Task: estimate the MACE-MPA-0 (machine-learned potential) result for CuBC<sub>4</sub>N<sub>4</sub> [P-43m] (-3% uniaxial deformation along [001]).
Answer: volume 15.4 Å3/atom

Q: What does DFT-PBEsol give for CuScSi<sub>2</sub>O<sub>6</sub> [R32]?
A: The frequency of the lowest Γ-point optical mode (negative values denote imaginary frequencies) is -146.7 cm^-1.

Task: estimate the DFT-PBEsol result for Ba<sub>2</sub>LuPO<sub>6</sub> [Fm-3m] (remark: doubtful).
Answer: orientationally averaged effective hole mass (harmonic average) 1.844 mₑ

Q: What does DFT (r2SCAN) give for double perovskite Sr<sub>2</sub>AlNbO<sub>6</sub> ((110)-plane biaxial strain: +1%, cell clamped out of plane)?
A: The static relative permittivity is 28.8.
When unstrained Sr2AlNbO6 (Fm-3m) is measured, the static permittivity is 31 (ceramic, microwave frequency).

Task: estimate the DFT (r2SCAN) result for CuGaSeS [Cc].
Answer: formation energy per atom -0.65 eV/atom

Q: What does DFT-PBEsol give for Ba4B2O6BrCl [P3m1]?
A: The frequency of the lowest Γ-point optical mode (negative values denote imaginary frequencies) is 51.12 cm^-1, the direction-averaged optical dielectric constant is 3.280, the directionally averaged long-wavelength refractive index is 1.811 and the birefringence (n<sub>e</sub> − n<sub>o</sub>) is -0.055.

Q: What does r²SCAN+D4 give for CsKRb2Li4Te4 [I4mm]?
A: The volume is 32.4 Å3/atom.

Q: What does M05-2X give for phenacite-type Ge<sub>3</sub>N<sub>4</sub> ((10-10) biaxial strain, ε = -3%)?
A: The calculated E<sub>g</sub> is 7.31 eV.